Calculated properties

## monoclinic SrLa<sub>2</sub>Re<sub>4</sub>O<sub>12</sub> [Pm], transition: Néel
HSE06 fit to orders, Monte Carlo results
Néel temperature by the fit to orders in HSE06: 1077 K

## BeGaSiP3 [P1]
r²SCAN+rVV10 results
density: 3.12 g/cm³
energy above competing phases: 11 meV/atom
cohesive energy: 4.19 eV/atom